Within HSE06 hybrid DFT, Ti_W point defect in suspended monolayer 2H-WTe2 (remark: such sites, shapes and spins missed their lab check) is found to have a net Bader charge of Ti in the -1 charge state of 1.42 e, a net spin magnetic moment (q = -2) of 0.0 Bohr magnetons, a nearest-neighbour Ti–Te distance in charge state -2 of 2.72 Å and a net Bader charge of Ti in the -2 charge state of 1.42 e.
The point defect Ti_i in zirconium orthosilicate in I41/amd, No. 141 was studied in r2SCAN meta-GGA (remark: this charge state isn't settled), where its Bader charge on Ti for defect charge state q = +1 equals 1.48 e and its Bader charge on Ti for defect charge state q = 0 equals 1.23 e.
Within r2SCAN meta-GGA, the point defect Ti_i in Al8SbAs7 in F-43m, No. 216 (alloy with ordered site occupancies) is found to have a Bader charge on Ti for defect charge state q = +2 of 1.15 e and a Bader charge on Ti for defect charge state q = +1 of 0.93 e.